Calculated properties

DFT-LDA gives Sr and Ge co-doped wurtzite AlN (4.17% and 4.17% of cation sites, respectively) (stress-free, one quasi-random Al44Sr2Ge2N48 cell, single domain) (remark: not checked against measurements) a stiffness matrix element C11 of 359 GPa, a stiffness matrix element C12 of 138 GPa, a stiffness matrix element C13 of 112 GPa, a stiffness matrix element C33 of 346 GPa and a stiffness matrix element C44 of 104 GPa.
DFT (PBEsol) gives polar orthorhombic ZrO2 (space group 29) with cation-site Be at 3.12% and compensating O vacancies on 1.56% of the O sublattice ((111) film at 0% biaxial strain, one quasi-random Zr31BeO63 cell, single domain, axis 1 the long one and 3 along the polarization as counted from fluorite) (remark: not checked against measurements) a stiffness matrix element C11 of 335 GPa, a stiffness matrix element C22 of 340 GPa, a stiffness matrix element C33 of 318 GPa, a stiffness matrix element C23 of 100 GPa, a stiffness matrix element C13 of 115 GPa and a stiffness matrix element C12 of 142 GPa.
HSE06 hybrid DFT predicts that Be and Hf co-doped wurtzite AlN (12.5% and 12.5% of cation sites, respectively) (stress-free, one quasi-random Al36Be6Hf6N48 cell, single domain) (remark: not checked against measurements) has a stiffness matrix element C11 of 346 GPa, a stiffness matrix element C12 of 146 GPa, a stiffness matrix element C13 of 128 GPa, a stiffness matrix element C33 of 280 GPa and a stiffness matrix element C44 of 113 GPa.
r²SCAN+rVV10 predicts that wurtzite Al0.67Sc0.33N with B on 8.33% of the cation sites ((0001) film at +1% biaxial strain, one quasi-random Al28Sc16B4N48 cell, single domain) (remark: not checked against measurements) has a stiffness matrix element C11 of 295 GPa, a stiffness matrix element C12 of 145 GPa, a stiffness matrix element C13 of 124 GPa, a stiffness matrix element C33 of 181 GPa and a stiffness matrix element C44 of 106 GPa.
r2SCAN meta-GGA predicts that orthorhombic Pca2_1 ZrO2 with Al and Si on 6.25% and 3.12% of the cation sites and compensating V_O on 1.56% of the O sites (stress-free, one quasi-random Zr29Al2SiO63 cell, single domain, axis 1 the long one and 3 along the polarization as counted from fluorite) (remark: not checked against measurements; the polar phase is strongly distorted) has a stiffness matrix element C11 of 276 GPa, a stiffness matrix element C22 of 381 GPa, a stiffness matrix element C33 of 392 GPa, a stiffness matrix element C23 of 138 GPa, a stiffness matrix element C13 of 89 GPa and a stiffness matrix element C12 of 114 GPa.
DFT-LDA gives wurtzite GaN with Sc on 33.3% of the cation sites (stress-free, one quasi-random Ga32Sc16N48 cell, single domain) (remark: not checked against measurements) a stiffness matrix element C11 of 289 GPa, a stiffness matrix element C12 of 148 GPa, a stiffness matrix element C13 of 130 GPa, a stiffness matrix element C33 of 232 GPa and a stiffness matrix element C44 of 76 GPa.
r²SCAN+rVV10 predicts that polar orthorhombic ZrO2 (space group 29) with cation-site Al at 6.25% and compensating O vacancies on 1.56% of the O sublattice ((111) film at -1% biaxial strain, one quasi-random Zr30Al2O63 cell, single domain, axis 1 the long one and 3 along the polarization as counted from fluorite) (remark: not checked against measurements; the polar phase is strongly distorted) has a stiffness matrix element C11 of 340 GPa, a stiffness matrix element C22 of 393 GPa, a stiffness matrix element C33 of 397 GPa, a stiffness matrix element C23 of 134 GPa, a stiffness matrix element C13 of 118 GPa and a stiffness matrix element C12 of 141 GPa.
r2SCAN meta-GGA predicts that Mg-substituted wurtzite ZnO (33.3% cation-site substitution) ((0001) film at +2% biaxial strain, one quasi-random Zn32Mg16O48 cell, single domain) (remark: not checked against measurements) has a stiffness matrix element C11 of 199 GPa, a stiffness matrix element C12 of 110 GPa, a stiffness matrix element C13 of 102 GPa, a stiffness matrix element C33 of 149 GPa and a stiffness matrix element C44 of 50 GPa.
DFT (PBEsol) gives wurtzite AlN with Be on 8.33% of the cation sites and Ge on 8.33% of the cation sites (stress-free, one quasi-random Al40Be4Ge4N48 cell, single domain) (remark: not checked against measurements) a stiffness matrix element C11 of 374 GPa, a stiffness matrix element C12 of 132 GPa, a stiffness matrix element C13 of 104 GPa, a stiffness matrix element C33 of 348 GPa and a stiffness matrix element C44 of 110 GPa.
DFT-LDA predicts that polar orthorhombic Hf0.5Zr0.5O2 (space group 29) with cation-site Ca at 6.25% and compensating O vacancies on 3.12% of the O sublattice ((111) film at 0% biaxial strain, one quasi-random Hf15Zr15Ca2O62 cell, single domain, axis 1 the long one and 3 along the polarization as counted from fluorite) (remark: not checked against measurements) has a stiffness matrix element C11 of 372 GPa, a stiffness matrix element C22 of 378 GPa, a stiffness matrix element C33 of 380 GPa, a stiffness matrix element C23 of 135 GPa, a stiffness matrix element C13 of 134 GPa and a stiffness matrix element C12 of 162 GPa.
HSE06 hybrid DFT predicts that wurtzite AlN with Ca on 4.17% of the cation sites and O on 4.17% of the anion sites (stress-free, one quasi-random Al46Ca2N46O2 cell, single domain) (remark: not checked against measurements) has a stiffness matrix element C11 of 379 GPa, a stiffness matrix element C12 of 140 GPa, a stiffness matrix element C13 of 112 GPa, a stiffness matrix element C33 of 345 GPa and a stiffness matrix element C44 of 114 GPa.
r2SCAN meta-GGA predicts that wurtzite Al0.75Sc0.25N with P on 4.17% of the anion sites (stress-free, one quasi-random Al36Sc12P2N46 cell, single domain) (remark: not checked against measurements) has a stiffness matrix element C11 of 317 GPa, a stiffness matrix element C12 of 142 GPa, a stiffness matrix element C13 of 117 GPa, a stiffness matrix element C33 of 263 GPa and a stiffness matrix element C44 of 99 GPa.